First-principles data

compound & space group & theory & net magnetic moment μ [Bohr magnetons per atom] \\
\hline
LiAuF6 & R-3 & r2SCAN+rVV10 & 0.00 \\
Li5BiI2 & P6_3/mmc & r2SCAN+rVV10 & 0.00 \\
Na3Fe5O9 & C2/c & r2SCAN+U & 0.00 \\
BaPtF4 & I4/mcm & DFT (PBE) & 0.00 \\
BaThN2 & P6_3/mmc & r2SCANh & 0.00 \\
Na4CuAgAs2 & C2/m & r2SCAN meta-GGA & 0.00 \\
Fe2SiO4F & C2/m & r2SCAN+U & 0.00 \\
Ba2PtOsN2 & P-3m1 & r2SCAN+rVV10 & 0.00 \\
Na3LaI3Br3 & P21/c & r2SCAN+rVV10 & 0.00 \\
RbV2Se4 & Pnnm & r2SCAN+rVV10 & 0.00 \\
orthorhombic CrN & Pmmn & DFT (PBE) & 0.00 \\
LiCl & P6_3mc & r2SCAN+rVV10 & 0.00 \\
Ni2VSe4 & C2/m & r2SCAN meta-GGA & 0.00 \\
Ba2H3I & P-3m1 & HSE06 hybrid DFT & 0.00 \\
Li2BeO2 & Iba2 & HSE06 hybrid DFT & 0.00 \\
Hf2CBr2 & R-3m & r2SCAN+rVV10 & 0.00 \\